Simulation summary

r²SCAN run on NSe₄SrV₃ (#59) finished: ΔHf = -1.30 eV atom⁻¹
r²SCAN run on B₁₂CuLa₄Mn₃Si₄ (#21) finished: ΔHf = -0.60 eV atom⁻¹
r²SCAN+U+rVV10 run on BiTiO3 (Fd-3m) finished: ΔHf = -2.40 eV atom⁻¹
r²SCAN+rVV10 run on CuAuSe2 (P42/mmc), no spin finished: ΔHf = -0.15 eV atom⁻¹
r²SCAN+rVV10 run on Cr₄Pd (#139) finished: ΔHf = 0.05 eV atom⁻¹
HSE06 run on La4Ti2ReO12 (R-3) finished: ΔHf = -3.18 eV atom⁻¹
r²SCAN+rVV10 run on C4N5S3 (P-1) finished: ΔHf = 0.34 eV atom⁻¹
r²SCAN run on Ca₃O₅Zr (#14) finished: ΔHf = -3.40 eV atom⁻¹